compound & space group & theory & energy of formation [eV/atom] \\
\hline
Ti3AuSb5 & P21/m & r2SCAN+rVV10 & -0.39 \\
orthorhombic MnTiO$_4$ & Cmmm & r2SCAN+U & -2.56 \\
tetragonal Mn$_2$Co$_4$SiAs & I4$_1$/amd & r2SCAN & -0.35 \\
tetragonal MnPd$_4$H & P4/mmm & r2SCAN & -0.28 \\
cubic Ti$_3$Mn$_3$N & Fd$\bar{3}$m & PBEsol & -0.76 \\
cubic Li$_2$NiSn & F$\bar{4}$3m & r2SCAN & -0.32 \\
trigonal gadolinium gallium garnet & P$\bar{3}$m1 & r2SCAN & -2.60 \\
orthorhombic GaTiN$_2$ & Pnma & r2SCAN & -0.91 \\